Compound, Space group, System, Functional, Remark, Result
(1 0 0) CaZn2Al2 surface, I4/mmm, 8.2 Å thick film, MS-PBEl, doubtful: it includes the strain energy of another functional's geometry, E_surf 1.08 J m-2
HfSnO4, Cmmm, "neutral H at an interstitial site, 48-atom host supercell, chemical potentials taken from the elemental phases", r2SCAN meta-GGA, -, E_f 1.62 eV
Zr2Cu2Zn, P4/mbm, "neutral Zn vacancy, 30-atom host supercell, chemical potentials taken from the elemental phases", r2SCAN+SOC, doubtful: it includes the strain energy of another functional's geometry, E_f 2.70 eV
ordered Hg0.5Zn0.5S, Cm, -, DFT (PBEsol), -, lowest zone-centre optic mode frequency (negative when imaginary) 24.73 cm^-1
Ga2ScAlO6, R3, -, MACE-MPA-0 (machine-learned potential), -, bulk modulus K 191 GPa
Cu7GaSi2, I4/mmm, "(100) surface, 7.9 Å film", HSE06 hybrid DFT, -, theoretical energy band gap 0.00 eV
MoNi2Si2, P4/mbm, "neutral Ni-on-Mo antisite, 30-atom cell, from the pure elements", optB88-vdW, doubtful: it includes the strain energy of another functional's geometry, E_f 0.27 eV
half-Heusler ZrIrAs, F-43m, -, EV93, -, theoretical largest gap near EF 0.712 eV; theoretical ε(lowest unoccupied) − ε(highest occupied) 0.712 eV